Computed values

Hf5Ga4 in P6_3/mcm, in the unit cell of Hf5Al4 by PBEsol => elastic constant C33 190.8 GPa, elastic constant C44 10.02 GPa, ν (Hill average) 0.379, aggregate compressional wave velocity V_P 3.640 km/s, shear sound speed (polycrystalline) 1.607 km/s, Debye temperature (elastic) 203.3 K
SrLa2HfO6 in R-3 by HSE06 => elastic constant C33 153.8 GPa, elastic constant C44 46.20 GPa, ν (Hill average) 0.268, aggregate compressional wave velocity V_P 5.105 km/s, shear sound speed (polycrystalline) 2.876 km/s, Debye temperature (elastic) 379.4 K
CdSnO3 in R-3, in the unit cell of MgSnO3 by PBEsol => elastic constant C33 203.3 GPa, elastic constant C44 40.44 GPa, ν (Hill average) 0.403, aggregate compressional wave velocity V_P 5.998 km/s, shear sound speed (polycrystalline) 2.418 km/s, Debye temperature (elastic) 362.9 K [experiment: unstrained CdSnO3 (perovskite structure, Pnma): longitudinal speed of sound = 6.33 km/s (polycrystal), transverse speed of sound = 3.38 km/s (polycrystal)]
Ti5Ru4Al in P4/mmm by PBEsol => elastic constant C33 259.6 GPa, elastic constant C44 97.26 GPa, ν (Hill average) 0.287, aggregate compressional wave velocity V_P 6.530 km/s, shear sound speed (polycrystalline) 3.568 km/s, Debye temperature (elastic) 486.7 K
MgSc2HfO6 in R3 by PBEsol => elastic constant C33 246.9 GPa, elastic constant C44 80.94 GPa, ν (Hill average) 0.297, aggregate compressional wave velocity V_P 7.060 km/s, shear sound speed (polycrystalline) 3.791 km/s, Debye temperature (elastic) 559.0 K
ordered Mg0.25Zn0.75S0.5Se0.5 in R3m by PBEsol => elastic constant C33 116.8 GPa, elastic constant C44 20.50 GPa, ν (Hill average) 0.328, aggregate compressional wave velocity V_P 4.852 km/s, shear sound speed (polycrystalline) 2.453 km/s, Debye temperature (elastic) 293.8 K
AcOH in R-3m by GAM => elastic constant C33 108.9 GPa, elastic constant C44 33.33 GPa, ν (Hill average) 0.270, aggregate compressional wave velocity V_P 4.037 km/s, shear sound speed (polycrystalline) 2.267 km/s, Debye temperature (elastic) 285.4 K
Ru2CuNiAl4 in P4mm by r2SCAN => elastic constant C33 257.2 GPa, elastic constant C44 111.0 GPa, ν (Hill average) 0.286, aggregate compressional wave velocity V_P 6.571 km/s, shear sound speed (polycrystalline) 3.596 km/s, Debye temperature (elastic) 509.6 K
Sc5SeS4 in R-3m by PBEsol => elastic constant C33 151.7 GPa, elastic constant C44 86.05 GPa, ν (Hill average) 0.272, aggregate compressional wave velocity V_P 6.667 km/s, shear sound speed (polycrystalline) 3.734 km/s, Debye temperature (elastic) 476.1 K
Rb2ZnH4 in I4/mmm by PBEsol => elastic constant C33 27.18 GPa, elastic constant C44 8.88 GPa, ν (Hill average) 0.214, aggregate compressional wave velocity V_P 3.226 km/s, shear sound speed (polycrystalline) 1.945 km/s, Debye temperature (elastic) 256.2 K
Cs2Rb2HgSb2 in R-3m, in the unit cell of Cs2K2HgSb2 by r2SCAN => elastic constant C33 31.62 GPa, elastic constant C44 3.03 GPa, ν (Hill average) 0.336, aggregate compressional wave velocity V_P 2.204 km/s, shear sound speed (polycrystalline) 1.095 km/s, Debye temperature (elastic) 98.95 K
YNb2Al4 in I4/mmm by PBEsol => elastic constant C33 196.6 GPa, elastic constant C44 81.27 GPa, ν (Hill average) 0.227, aggregate compressional wave velocity V_P 6.710 km/s, shear sound speed (polycrystalline) 3.990 km/s, Debye temperature (elastic) 500.1 K
Sr4CaCd in P4/mmm by r2SCAN => elastic constant C33 19.64 GPa, elastic constant C44 10.92 GPa, ν (Hill average) 0.285, aggregate compressional wave velocity V_P 2.946 km/s, shear sound speed (polycrystalline) 1.614 km/s, Debye temperature (elastic) 149.3 K
ScAl3N4 in R3m by PBEsol => elastic constant C33 393.3 GPa, elastic constant C44 23.45 GPa, ν (Hill average) 0.352
SrMgAuSi2 in I-4m2 by PBEsol => elastic constant C33 153.3 GPa, elastic constant C44 60.96 GPa, ν (Hill average) 0.224, aggregate compressional wave velocity V_P 4.891 km/s, shear sound speed (polycrystalline) 2.917 km/s, Debye temperature (elastic) 353.6 K
Sr2In6Si in P-3m1 by HSE06 => elastic constant C33 66.85 GPa, elastic constant C44 19.90 GPa, ν (Hill average) 0.292, aggregate compressional wave velocity V_P 3.326 km/s, shear sound speed (polycrystalline) 1.802 km/s, Debye temperature (elastic) 198.8 K
NbVInC in P-3m1 by HSE06 => elastic constant C33 289.8 GPa, elastic constant C44 114.5 GPa, ν (Hill average) 0.226, aggregate compressional wave velocity V_P 6.321 km/s, shear sound speed (polycrystalline) 3.762 km/s, Debye temperature (elastic) 509.0 K
ZrSe2 in R-3m, in the unit cell of SnSe2 by rev-vdW-DF2 => elastic constant C33 29.67 GPa, elastic constant C44 4.48 GPa, ν (Hill average) 0.261
Y2Sc2O in P4/mmm by PBEsol => elastic constant C33 152.8 GPa, elastic constant C44 61.83 GPa, ν (Hill average) 0.241, aggregate compressional wave velocity V_P 5.549 km/s, shear sound speed (polycrystalline) 3.241 km/s, Debye temperature (elastic) 388.2 K
NiAg6Al in P4/mmm by PBEsol => elastic constant C33 156.0 GPa, elastic constant C44 57.11 GPa, ν (Hill average) 0.372
ordered TiCuGe0.5Si0.5Sb in P-4m2 by r2SCAN => elastic constant C33 124.2 GPa, elastic constant C44 57.77 GPa, ν (Hill average) 0.286, aggregate compressional wave velocity V_P 5.059 km/s, shear sound speed (polycrystalline) 2.769 km/s, Debye temperature (elastic) 358.1 K
K2CuAuC4 in P4/mmm, on the lattice of Rb2CuAuC4 by r2SCAN => elastic constant C33 346.7 GPa, elastic constant C44 0.98 GPa, ν (Hill average) 0.274
SeO2 in P42/mbc by rev-vdW-DF2 => elastic constant C33 127.5 GPa, elastic constant C44 2.05 GPa, ν (Hill average) 0.356
PdPtAgZn in I4/mmm by r2SCAN => elastic constant C33 177.7 GPa, elastic constant C44 77.47 GPa, ν (Hill average) 0.371, aggregate compressional wave velocity V_P 4.106 km/s, shear sound speed (polycrystalline) 1.859 km/s, Debye temperature (elastic) 252.7 K